crystal; symmetry; case; functional; remark; result
Ga:Hf0.5Zr0.5O2 in the antipolar Pbca phase, 6.25 cation% Ga, with compensating V_O on 1.56% of O sites; -; εxx = εyy = +1% referred to the polar phase's (111) plane, this phase's own lowest-energy orientation, one SQS realization, Hf15Zr15Ga2O63; r²SCAN+rVV10; -; "cell volume normalized per cation site 33.47 Å^3; average in-plane stress (positive = tensile, negative = compressive) 3.7 GPa"
HfO2; Pca21; vacancy of Hf, net spin 1 μB at charge -3 and 0 μB at charge -4, in a metastable form at charge -4; DD-r²SCAN; "one charge is never the lowest (negative U); such values missed their lab check"; "PL band width W(0 K) for electron capture by the -3 state 0.59 eV; free-to-bound emission linewidth at 0 K (hole capture in charge state -4) 0.50 eV"
B12 Lu1; Fm-3m; at the r2SCAN equilibrium geometry; r2SCAN meta-GGA; -; ρ₀ × λ, isotropic constant electron mean free path 18.4 ×10⁻¹⁶ Ω m²
melt-quenched amorphous InGaZnO4 (quench rate 3 K/ps); -; "O atom (bonded to 1 Ga and 3 Zn; 3.72 Å from the defect) at interstitial H (charge +1; as a hydroxyl; nearest metals Zn at 2.4 Å, In at 2.6 Å, In at 2.7 Å, In at 2.8 Å and In at 2.8 Å)"; r2SCAN meta-GGA; "such values missed their lab check; a learned potential made the glass"; "¹⁷O QCC (C_Q) 3.24 MHz; ηQ 0.50"
insertion SiH3N(CH3)2(g) + SiF2(g) → CH3N(CH3)SiH2SiHF2(g); -; -; ωB97X-D3(BJ); -; "molar activation entropy from infinitely separated reactants along the singlet reaction path at 1 bar and 298 K -172.9 J/(mol K); zero-point vibrational energy contribution to the enthalpy of activation from separated reactants along the singlet path 3.2 kJ/mol"
hydroxylated (0001) surface of α-Al2O3 (15.3 bridging OH per nm²) after OH-to-F exchange of 10.2 per nm²; -; surface unit cell of 1.37 nm²; RPBE//r²SCAN+rVV10; -; ΔE_vac vs. the unmodified surface (referenced to the potential deep in the slab) 2.46 eV
SiO2(0001) (α-quartz, 9.7 geminal SiOH/nm²); -; etch step (*O)2SiF2 + PF5(g) → (*O)SiF3 + *OPF4 (PF5 breaking the Si-O back bond), 1.44 nm² supercell; HSE06-D3(BJ)//r²SCAN+rVV10 with a ωB97M-V cluster correction; r2SCAN+rVV10 missed its lab check on barriers; "Ea (from the adsorbed state) 3.04 eV; energy of the transition state with respect to the infinitely separated reactants 2.65 eV; reverse barrier 0.45 eV; overall Ea (max. rise from any state to a later state) 3.04 eV"
aqueous [Si(OH)(BH3)(SiH3)2]⁻ → [Si(OH)(BH3)(SiH3)(OSiH3)]⁻ conversion by CH3C(O)OOH with release of CH3COOH; -; un-ionized molecules at 1 M in pure water, without explicit solvation; r²SCAN-D4/SMD//B3LYP-D4; checked against only a few measurements; reaction Gibbs energy ΔrG at 25 °C -502.3 kJ/mol